Computed values

HSE06 hybrid DFT gives Ga4AsN3 [P-43m, no. 215] (remark: doubtful: it includes the strain energy of another functional's geometry) an alloy formation enthalpy from the F-43m parent compounds GaAs and GaN of 318.8 meV atom⁻¹.